Calculated properties

Calculations on the reaction CH3CHCH2N(CH3)CH3* → CH3CCH2N(CH3)CH3* + H* on Ni/Si-terminated NiSi(111) with optB88-vdW//rev-vdW-DF2 (remark: the same calculation in rev-vdW-DF2 missed its lab check) yield a forward activation barrier from the adsorbed reactant of 1.33 eV.

Calculations on the reaction Ni(CO)3* → Ni(CO)2* + CO* on Al/Ni-terminated NiAl(110) precovered with 5.3 Al(CH3) per nm² (0.94 nm² cell) with r²SCAN+rVV10//rev-vdW-DF2 (remark: the same calculation in rev-vdW-DF2 missed its lab check on clean surfaces' barriers; the barrier may be too low, as DFT didn't follow the whole path) yield a forward activation barrier from the adsorbed reactant of 0.33 eV, a reverse barrier height, E_b,rev, from products at infinite separation on the surface of 1.08 eV and a difference in gas-referenced transition-state energy between the covered and clean surfaces (covered − clean) of 0.24 eV.

With RPBE//rev-vdW-DF2, we obtain for CH2NH2* → CH2NH* + H* on W(110) a forward activation barrier from the adsorbed reactant of 1.03 eV.

With RPBE//rev-vdW-DF2, we obtain for the fragmentation of adsorbed SiF2N(CH3)2 into N(CH3)2 and SiF2 adspecies on Si-terminated NbSi2(10-12) a forward activation barrier from the adsorbed reactant of 0.94 eV.

Calculations on the reaction CH3CH2CH2CH* → CH3CH2CH2C* + H* on Si-terminated TiSi(210) (axes b < c < a) with rev-vdW-DF2 (remark: this method missed its lab check) yield a forward activation barrier from the adsorbed reactant of 0.90 eV.

With optB88-vdW//rev-vdW-DF2, we obtain for the reaction CH3C(C)CH3* → CH3C(C)CH2* + H* on Ru(0001) (remark: the same calculation in rev-vdW-DF2 missed its lab check) a forward activation barrier from the adsorbed reactant of 0.83 eV.

Calculations on TiBr2* → TiBr* + Br* on the Si-terminated C54-TiSi2(111) surface with optB88-vdW//rev-vdW-DF2 (remark: the same calculation in rev-vdW-DF2 missed its lab check) yield a forward activation barrier from the adsorbed reactant of 0.33 eV.

With RPBE//rev-vdW-DF2, we obtain for Ti(NH2)Br* dissociation to Ti(NH2)* + Br* on the TiN(100) surface exposing both N and Ti (remark: the top lies below the separated reactants or products) a forward activation barrier from the adsorbed reactant of 1.42 eV.

Calculations on CHOH(ads) → COH(ads) + H(ads) on Si-terminated TaSi2(10-12) with RPBE//rev-vdW-DF2 (remark: the surface itself rearranges) yield a forward activation barrier from the adsorbed reactant of 0.62 eV.

With optB88-vdW//rev-vdW-DF2, we obtain for CH2CH2CHC* → CHCH2CHC* + H* on Ir(211) (remark: the same calculation in rev-vdW-DF2 missed its lab check) a forward activation barrier from the adsorbed reactant of 0.41 eV.

With optB88-vdW//rev-vdW-DF2, we obtain for CH3NCHO* → CH3NCO* + H* on Cu(111) (remark: the same calculation in rev-vdW-DF2 missed its lab check) a forward activation barrier from the adsorbed reactant of 1.42 eV.

Calculations on the reaction RuCp2* → Ru(Cp)* + (Cp)* on Ru/Si-terminated CsCl-type RuSi(110) with RPBE//rev-vdW-DF2 (remark: the saddle is mainly another motion than the bond's breaking; the reactant is unbound in this method, so this means little) yield a forward activation barrier from the adsorbed reactant of 2.66 eV.

Calculations on CH2CHCH* dissociation to CHCHCH* + H* on the HfN(100) surface exposing both Hf and N with rev-vdW-DF2 (remark: this method missed its lab check; the program warned about an electronic state) yield a forward activation barrier from the adsorbed reactant of 0.98 eV.

With optB88-vdW//rev-vdW-DF2, we obtain for CHOH* → HCO* + H* on Co(0001) (remark: the same calculation in rev-vdW-DF2 missed its lab check) a forward activation barrier from the adsorbed reactant of 0.72 eV.

With optB88-vdW//rev-vdW-DF2, we obtain for the reaction CH2NH* → CHNH* + H* on Al/Ir-terminated IrAl(110) (remark: the same calculation in rev-vdW-DF2 missed its lab check) a forward activation barrier from the adsorbed reactant of 0.65 eV and a transition-state energy relative to the gas-phase reactant of -0.95 eV.

With optB88-vdW//rev-vdW-DF2, we obtain for the reaction SiN* → N* + Si* on Si-terminated tetragonal MoSi2(112) (remark: the same calculation in rev-vdW-DF2 missed its lab check; the surface itself rearranges; the saddle has no imaginary mode on a rigid slab) a forward activation barrier from the adsorbed reactant of 0.63 eV.